{"formula": "TiMoSTe₃", "sg": "No. 156", "case": "[0001] axis strained uniaxially by -2.25%", "xc": "rev-vdW-DF2", "ΔE vs. the undeformed cell [meV atom⁻¹]": 1.748, "uniaxial stress σ (positive in tension) [GPa]": -1.013}
{"formula": "HfZrSe₄ (hafnium zirconium selenide)", "sg": "No. 115", "xc": "r2SCAN", "V/N [Å³/atom]": 23.9}
{"formula": "alpha-AsS", "case": "[010]–[001] shear strain: +1.8%", "xc": "rev-vdW-DF2", "computed E_g (direct) [eV]": 1.558}
{"formula": "Mo₂S₃Se", "case": "nanosheet, biaxial in-plane strain ε = -0.5%", "xc": "PBEsol", "remark": "doubtful", "conduction band minimum below the vacuum level [eV]": 3.79}